RPBE predicts that Si₃N₄ (silicon nitride) (P31c, trigonal) (α-Si3N4-type structure, in tension along [0001], other stresses relaxed) has a true tensile stress (at 25.6% tensile strain) of 53.0 GPa, a true tensile stress (at 26.2% tensile strain) of 52.7 GPa, a true tensile stress (at 26.9% tensile strain) of 51.8 GPa and a true tensile stress (at 27.5% tensile strain) of 51.1 GPa.
RPBE predicts that WC (tungsten carbide) (P6̄m2, hexagonal) (WC-type structure, under a constant hydrostatic tension of 2 GPa, in tension along [0001], other stresses relaxed, stress and strain counted from the hydrostatic state) (remark: past the first instability in r2SCAN) has a true tensile stress (at 12.5% tensile strain) of 74.9 GPa, a true tensile stress (at 15% tensile strain) of 83.7 GPa, a true tensile stress (at 17.5% tensile strain) of 90.5 GPa, a true tensile stress (at 20% tensile strain) of 95.0 GPa, a true tensile stress (at 22.5% tensile strain) of 97.5 GPa and a true tensile stress (at 25% tensile strain) of 98.7 GPa.